Computed values

| Compound | Symmetry | System | Method | Result |
|---|---|---|---|---|
| Ni9Pd4SiTe25 | P3 | (0001) surface | the study of adsorption in HSE06+D4 (starting from r2SCAN's structures) | energy of adsorption of sulfur from D4-corrected HSE06 -0.72 eV |
| Li4Be4Sb3As | I-42m | - | DFT-HSE06 | computed band gap Eg 1.71 eV |
| rhombohedral sodium antimony disulfide | R3 | - | DFT-r2SCAN | total magnetic moment per atom 0.00 μB per atom |
| monoclinic Ta8MoN15 (tantalum molybdenum nitride) | C2/m | - | DFT-r2SCAN | mass density 9.53 g/cm3; decomposition energy (negative if stable) 35 meV/atom; cohesive energy Ec 7.03 eV per atom |